At the DFT (PBE) level, Sn3SiGe2C2 (Cmm2) shows a N(E) within ~0.4 eV of E_F of 0.276 states/eV per atom and a highest phonon frequency at q = 0 for the cell used in the calculation of 665.0 cm-1.
At the DFT (LDA) level, GaTi2 (P6_3/mmc) shows a N(E) within ~0.4 eV of E_F of 1.029 states/eV per atom.
At the r2SCAN+SOC level, P incorporated on the S sublattice in Pd4S (P-42_1c) (substituted fraction x = 1/8) shows a N(E) within ~0.4 eV of E_F of 0.548 states/eV per atom.
At the DFT (r2SCAN) level, Mo3CrC2N2 (P-6m2) shows a N(E) within ~0.4 eV of E_F of 0.396 states/eV per atom.
According to DFT (PBEsol), Zn4HgAs3 (P4/mmm) has a N(E) within ~0.4 eV of E_F of 0.277 states/eV per atom.
At the DFT (PBE) level, a neutral C self-interstitial in AlNb2C MAX phase (P6_3/mmc) (32-atom supercell) shows a N(E) within ~0.4 eV of E_F of 0.382 states/eV per atom.
According to DFT (r2SCAN), Sn incorporated on the Ti sublattice in TiSe (Pnma) (Sn doping level: 12.5%) has a N(E) within ~0.4 eV of E_F of 0.570 states/eV per atom.
According to DFT (PBEsol), WMn (Pm-3m) has a N(E) within ~0.4 eV of E_F of 1.275 states/eV per atom, a spin polarization around the Fermi energy of 35.53 % and a highest spin moment of any atom of 0.451 μ_B.
At the WC level, P substituting for N in HfWN2 (P-6m2) (1 in 18) shows a N(E) within ~0.4 eV of E_F of 0.349 states/eV per atom.
According to r2SCAN+rVV10, Ge2SbGaTe5 (P3m1) has a N(E) within ~0.4 eV of E_F of 0.292 states/eV per atom.
At the DFT (PBEsol) level, a neutral Nb vacancy (site 3 of 5) in TaNb5C2N4 (P1) (24-atom cell) shows a N(E) within ~0.4 eV of E_F of 0.348 states/eV per atom.
At the DFT (PBEsol) level, Au substituting for Pt in PtNiAl2 (I4/mmm) (1 in 8) shows a N(E) within ~0.4 eV of E_F of 0.392 states/eV per atom.